First-principles data

According to PBEsol, KLiTa2O6 [C2] ((010)-plane biaxial strain: +2%, cell clamped out of plane) (remark: doubtful) has a mh* (harmonic average over directions) of 1.711 m0.

At the PBE level, MgCd2STe2 [Imm2] shows a lowest ω_opt(Γ) (< 0 if imaginary) of 32.53 1/cm.